First-principles data

formula  space group  experimental value  functional  result
hexagonal LaRh3Ga2  P6/mmm, no. 191  -  PBE  mass per unit volume 9.09 g/cc; E_compound − E_competing phases -99 meV/atom; E_coh per atom 5.24 eV per atom; electronic density of states at the Fermi level N(E_F) 0.58 per eV per atom
trigonal MgAs2O6  P-31m, no. 162  -  r2SCAN  mass per unit volume 5.01 g/cc; E_compound − E_competing phases -49 meV/atom; E_coh per atom 4.49 eV per atom
shandite-type Rh3Tl2S2  -  -  r2SCAN  mass per unit volume 9.87 g/cc; E_compound − E_competing phases -53 meV/atom; E_coh per atom 4.18 eV per atom; electronic density of states at the Fermi level N(E_F) 0.58 per eV per atom
orthorhombic CsClO4  Pnma, no. 62  density 3.327 g/cm³ (298 K)  r2SCAN  mass per unit volume 3.32 g/cc; E_compound − E_competing phases 16 meV/atom; E_coh per atom 2.98 eV per atom
trigonal CaTe3  P3_121, no. 152  -  r2SCAN  mass per unit volume 5.18 g/cc; E_coh per atom 3.10 eV per atom
trigonal Ca2IrH6  P-3m1, no. 164  -  r2SCAN  mass per unit volume 4.79 g/cc; E_coh per atom 3.39 eV per atom; electronic density of states at the Fermi level N(E_F) 0.23 per eV per atom
NaCa2  I4/mmm  -  PBEsol  mass per unit volume 1.47 g/cc; electronic density of states at the Fermi level N(E_F) 0.83 per eV per atom
orthorhombic SrMgH4  Cmc2_1, no. 36  -  r2SCAN  mass per unit volume 2.60 g/cc; E_compound − E_competing phases -6 meV/atom; E_coh per atom 2.63 eV per atom
rhombohedral WTeO6  R-3, no. 148  -  r2SCAN  mass per unit volume 6.95 g/cc; E_compound − E_competing phases 22 meV/atom; E_coh per atom 5.01 eV per atom
rhombohedral Ba2N  R-3m, no. 166  -  r2SCAN+D3  mass per unit volume 4.60 g/cc; E_compound − E_competing phases -87 meV/atom; electronic density of states at the Fermi level N(E_F) 0.61 per eV per atom
hexagonal LiWN2H3  P-6m2, no. 187  -  vdW-DF3-opt2  mass per unit volume 5.77 g/cc; E_compound − E_competing phases 38 meV/atom
alpha-PbF2  Pnma, no. 62  density 8240 kg/m³ (orthorhombic, 298 K), cohesive energy 3.53 eV per atom (PbCl2 type)  r2SCAN+rVV10  mass per unit volume 8.72 g/cc; E_compound − E_competing phases -187 meV/atom; E_coh per atom 4.22 eV per atom
orthorhombic PtI2Br2  Cmmm, no. 65  -  rev-vdW-DF2  mass per unit volume 6.64 g/cc; E_compound − E_competing phases 92 meV/atom; electronic density of states at the Fermi level N(E_F) 0.50 per eV per atom
tetragonal AcRu2Ga2B  P4/mmm, no. 123  -  r2SCAN  mass per unit volume 9.29 g/cc; E_coh per atom 5.29 eV per atom; electronic density of states at the Fermi level N(E_F) 0.21 per eV per atom
wolframite-type NiMoO4  -  -  r2SCAN+U  mass per unit volume 5.69 g/cc; E_compound − E_competing phases -65 meV/atom
RbNaSiO3  Pna21  -  r2SCAN  mass per unit volume 3.56 g/cc; E_compound − E_competing phases -8 meV/atom; E_coh per atom 5.04 eV per atom